Computed values

HSE06 hybrid DFT gives SnWS2Se2 (space group P-3m1, no. 164) an electronic DOS in a window of about ±0.2 eV centered on the Fermi energy of 0.152 states/eV per atom.
HSE06 hybrid DFT gives LaPd4Ag (space group F-43m, no. 216) an electronic DOS in a window of about ±0.2 eV centered on the Fermi energy of 0.689 states/eV per atom.
DFT (PBEsol) gives WRu3CoSi5 (space group P4mm, no. 99) (-1.2% (001) biaxial strain) an electronic DOS in a window of about ±0.2 eV centered on the Fermi energy of 0.472 states/eV per atom, a strain energy per atom of 5.182 meV atom⁻¹ and a mean biaxial stress (tension positive) of -5.636 GPa.
SOGGA predicts that Co2Pt3Ni2 (space group I4mm, no. 107) (uniaxial [110] strain of +2.4%) has an electronic DOS in a window of about ±0.2 eV centered on the Fermi energy of 1.209 states/eV per atom, an electron spin polarization in an energy window around EF of -61.94 % and a largest atomic spin magnetic moment of 1.963 μ_B.
vdW-DF2 gives NbCu8 (space group I4/mmm) an electronic DOS in a window of about ±0.2 eV centered on the Fermi energy of 0.702 states/eV per atom.
rMS-RPBEl predicts that PbSiGe2 (space group Pmm2, no. 25) (+1.5% biaxial strain in (001), no Poisson relaxation) has an electronic DOS in a window of about ±0.2 eV centered on the Fermi energy of 0.091 states/eV per atom.
rMS-RPBEl gives TaZn7 (space group Fm-3m) an electronic DOS in a window of about ±0.2 eV centered on the Fermi energy of 0.274 states/eV per atom.
PBEsol+SOC predicts that Ti2Ir3Ni2Al3 (space group P4mm, no. 99) has an electronic DOS in a window of about ±0.2 eV centered on the Fermi energy of 0.686 states/eV per atom.
r2SCAN meta-GGA predicts that Zn2PbTe4 (space group I-42m, no. 121) (using the Zn2GeTe4 cell parameters) has an electronic DOS in a window of about ±0.2 eV centered on the Fermi energy of 0.201 states/eV per atom.
HSE06 hybrid DFT gives V2FeNi3 (space group P4/mmm, no. 123) (using the Mn2FeNi3 cell parameters) an electronic DOS in a window of about ±0.2 eV centered on the Fermi energy of 0.421 states/eV per atom, an electron spin polarization in an energy window around EF of -16.75 % and a largest atomic spin magnetic moment of 3.134 μ_B.
MS-B86bl gives Mg4AuCu2Al (space group C2/m, no. 12) (+1.5% [100]/[010] shear strain) an electronic DOS in a window of about ±0.2 eV centered on the Fermi energy of 0.277 states/eV per atom.
DFT (PBEsol) gives LaNiPtSn2 (space group P4/nmm, no. 129) an electronic DOS in a window of about ±0.2 eV centered on the Fermi energy of 0.572 states/eV per atom.
DFT-LDA gives NaTiS2 (space group P-3m1) (at 5 GPa) an electronic DOS in a window of about ±0.2 eV centered on the Fermi energy of 0.562 states/eV per atom and an average electron speed at the Fermi level of 3.354 10⁵ m/s.
rVV10+SOC predicts that SiMnSe4 (space group C2/m) (-1% biaxial strain in the (100) plane) has an electronic DOS in a window of about ±0.2 eV centered on the Fermi energy of 0.249 states/eV per atom, a largest atomic spin magnetic moment of 2.809 μ_B and a largest orbital moment magnitude on any atom of 0.037 μ_B.
SOGGA gives La3LuRu4Sn2 (space group Amm2, no. 38) (using the La3LuNi4Sn2 cell parameters) an electronic DOS in a window of about ±0.2 eV centered on the Fermi energy of 0.909 states/eV per atom.
r²SCAN-L predicts that Ti7Co (space group Im-3m, no. 229) has an electronic DOS in a window of about ±0.2 eV centered on the Fermi energy of 1.906 states/eV per atom.
DFT (PBEsol) gives Fe4PtNi (space group Cmmm, no. 65) (-0.8% (001) biaxial strain) an electronic DOS in a window of about ±0.2 eV centered on the Fermi energy of 0.940 states/eV per atom, an electron spin polarization in an energy window around EF of -21.51 %, a largest atomic spin magnetic moment of 2.569 μ_B, a strain energy per atom of 0.761 meV atom⁻¹ and a mean biaxial stress (tension positive) of -1.074 GPa.
rMGGAC predicts that Ga2B2N3As (space group P3m1, no. 156) has an electronic DOS in a window of about ±0.2 eV centered on the Fermi energy of 0.234 states/eV per atom.
DFT (PBEsol) predicts that HfPdNi2Si4 (space group Pm, no. 6) (uniaxial ε_[001] = +2.4%, ε⊥ = 0) has an electronic DOS in a window of about ±0.2 eV centered on the Fermi energy of 0.456 states/eV per atom, a strain energy per atom of 3.704 meV atom⁻¹ and a stress along the uniaxial loading direction (positive for tension) of 3.630 GPa.
HSE06 hybrid DFT gives Ag4Au5Pd (space group P2/m, no. 10) an electronic DOS in a window of about ±0.2 eV centered on the Fermi energy of 0.228 states/eV per atom.
SOGGA gives Hf3FeIr2 (space group P4/mmm) (+1.2% biaxial strain in the (001) plane) (remark: doubtful) an electronic DOS in a window of about ±0.2 eV centered on the Fermi energy of 0.639 states/eV per atom.
HSE06 hybrid DFT predicts that Mg4ZrAg5 (space group P4/mmm, no. 123) (+1% (110) biaxial strain) has an electronic DOS in a window of about ±0.2 eV centered on the Fermi energy of 0.354 states/eV per atom.
HSE06 hybrid DFT predicts that MnZnCd2In3 (space group C2/m) (remark: doubtful) has an electronic DOS in a window of about ±0.2 eV centered on the Fermi energy of 0.391 states/eV per atom.
optB88-vdW gives Ti3HfC4 (space group Cmmm) (-3% biaxial strain in the (001) plane) an electronic DOS in a window of about ±0.2 eV centered on the Fermi energy of 0.147 states/eV per atom.
mTASK gives Hf3SiC (space group Cmcm) (-2.4% biaxial strain in the (001) plane) an electronic DOS in a window of about ±0.2 eV centered on the Fermi energy of 0.441 states/eV per atom.
r²SCAN+rVV10 gives Ni2PbGa2 (space group P6_3/mmc, no. 194) (using the Pt2PbGa2 cell parameters) an electronic DOS in a window of about ±0.2 eV centered on the Fermi energy of 0.471 states/eV per atom.
SCAN+rVV10 predicts that BaHfP2 (space group R-3m, no. 166) has an electronic DOS in a window of about ±0.2 eV centered on the Fermi energy of 0.143 states/eV per atom.
HSEsol gives ZrTi3Si3Ge (space group Pm, no. 6) (+1.8% [100]/[010] shear strain) an electronic DOS in a window of about ±0.2 eV centered on the Fermi energy of 0.250 states/eV per atom.
HSE06 hybrid DFT predicts that Ti5Ta (space group Amm2) has an electronic DOS in a window of about ±0.2 eV centered on the Fermi energy of 0.780 states/eV per atom.
AM05 predicts that Tl4MoS4 (space group P-43m, no. 215) has an electronic DOS in a window of about ±0.2 eV centered on the Fermi energy of 0.616 states/eV per atom.
r2SCAN meta-GGA gives Pt3AgCu4 (space group P2/m, no. 10) an electronic DOS in a window of about ±0.2 eV centered on the Fermi energy of 0.377 states/eV per atom.
r2SCAN meta-GGA predicts that Ag5Zn4Al (space group P4/mmm) has an electronic DOS in a window of about ±0.2 eV centered on the Fermi energy of 0.224 states/eV per atom.